DFT results

Q: What does r²SCAN+rVV10 with HSE06 band edges give for the tetragonal Ag2BaGeS4(110)/monoclinic Zn2V2O7(021) heterojunction?
A: The VBM of Ag2BaGeS4 relative to Zn2V2O7 is 2.86 eV and the CBM of Ag2BaGeS4 relative to Zn2V2O7 is 1.03 eV.